First-principles data

We ran DFT (PBE) on hexagonal CeLiMg in P6_3/mmc and found that its largest atom-resolved magnetic moment is 1.13 μB, its magnetic polarization J is 0.00 T, its abs((N_↑ − N_↓)/(N_↑ + N_↓)) at E_F is 0.0 % and its FM stabilisation energy against the most favourable competing order is -14 meV per magnetic atom.